Calculated properties

Within r²SCAN, the point defect P_Ga in AsGa (charge 0, atom: As with 3 Ga at 2.42 Å, 2.2 Å from the defect) (remark: metastable, as the same atoms form a lower defect) is found to have a ground-state partial charge on arsenic from Bader analysis of -0.60 e and an As Bader charge variation ΔQ with respect to the perfect lattice of 0.07 e.